Compound, Space group, Case, Theory, Remark, Result
4H-SiC, -, "Sc_Si-C_i, 4H polytype, charge -2, Cs symmetry, local vibrational mode: the 2nd highest of 3, mainly a stretch of Si-C", r²SCAN, -, harmonic vibrational frequency shift on substituting ¹³C for the defect's ¹²C -16.1 cm^-1; harmonic isotopic shift Δν relative to ¹²C on ¹³C labeling of a single site 1.38 Å from the C of the defect -15.8 cm^-1
alpha-quartz SiO2, P3221, "As on Si's site next to interstitial O, charge +1, C1 symmetry, local vibrational mode: the only one, in a phonon gap", r²SCAN, "its lab check passed, but had no case like this", harmonic ¹⁶O → ¹⁸O isotope shift for the defect O atom -16.2 cm^-1; change in harmonic vibrational wavenumber when one ¹⁶O located 1.47 Å from the defect's oxygen is replaced by ¹⁸O -28.8 cm^-1
beta-Si3N4, -, "B_Si-C_N, charge +1, C1 symmetry, local vibrational mode: the 2nd highest of 3", r²SCAN, may lie within the host's longitudinal optical band, Δω_harm (¹¹B→¹⁰B at defect B) 21.8 cm^-1
diamond cubic Si, "Fd-3m, No. 227", "Al_Si-H_i, charge 0, Cs symmetry, local vibrational mode: the 2nd highest of 2", r²SCAN, "less sure, as it changed much in a smaller cell", Δω_harm (H→D at the defect) -171.1 cm^-1; harmonic H/D frequency ratio with the defect's H replaced by D 1.290; harmonic frequency shift on substituting ³⁰Si for ²⁸Si at a neighboring site 1.51 Å from the defect H atom -2.5 cm^-1
wurtzite GaN, -, "In_Ga-H_i, charge -1, Cs symmetry, local vibrational mode: the 2nd highest of 3", r²SCAN, -, Δω_harm (H→D at the defect) -373.0 cm^-1; harmonic H/D frequency ratio with the defect's H replaced by D 1.373
bixbyite In2O3, Ia-3, "interstitial F next to interstitial H, charge 0, C1 symmetry, local vibrational mode: the 4th highest of 6, mostly of atoms other than the defect's H and F", r²SCAN, "its lab check passed, but had no case like this", change in harmonic vibrational frequency on ¹⁸O labelling of one ¹⁶O lying 2.44 Å from the F of the defect -25.1 cm^-1
m-HfO2, -, "Si_Hf-N_i, charge +2, C1 symmetry, local vibrational mode: the 2nd highest of 4, an asymmetric O-N-O stretch", r²SCAN, "its lab check passed, but had no case like this", Δω_harm (¹⁴N → ¹⁵N at the defect N) -25.1 cm^-1
corundum (Al2O3), -, "C_Al-H_i, charge 0, C3 symmetry, local vibrational mode: the 4th highest of 4, 2-fold degenerate", r²SCAN, "its lab check passed, but had no case like this", harmonic vibrational frequency shift on substituting ¹³C for the defect's ¹²C -21.9 cm^-1